First-principles data

1. h-BN (P63/mmc), N on B's site next to O on N's site, at the measured lattice, charge 0, spin 1/2, about Cs symmetry, nucleus: B with 1 O at 1.37 Å and 2 N at 1.43 to 1.45 Å, 2.9 Å from the atom with the most spin, mean of 2 alike: HSE06 ¹¹B nuclear quadrupole coupling eQV_zz/h 3.68 MHz, nuclear quadrupole coupling asymmetry η 0.23, Voronoi atomic spin population ρ 0.002 electrons, atomic p spin population ρp (PAW sphere) 0.002 electrons